DFT results

At the PBEsol level, Nb6WFe (Amm2) (at the lattice parameters of V6WFe) shows a mean distance to the nearest neighbour of 2.528 Å and a mean distance from the Nb site to its first shell of neighbours of 2.634 Å.
At the r2SCAN level, La4Cu4O4SSe3 (P4mm) (+1.6% uniaxial strain along [110], other dimensions held) shows a mean distance to the nearest neighbour of 2.398 Å, a shortest distance from La to its first shell of neighbours of 2.366 Å and a longest distance from La to its first shell of neighbours of 2.395 Å.
According to r2SCAN, Ti2NbCo6Ni3 (R3m) ((11-20) plane strained biaxially by +1%, remaining dimensions unchanged) has a mean distance to the nearest neighbour of 2.454 Å, a shortest distance from Ti to its first shell of neighbours of 2.495 Å and a longest distance from Ti to its first shell of neighbours of 2.632 Å.
At the r2SCAN level, Rh5Pt3 (I-4m2) (at the lattice parameters of Co5Pt3) shows a mean distance to the nearest neighbour of 2.602 Å and a mean distance from the Rh site to its 12 nearest neighbours of 2.620 Å.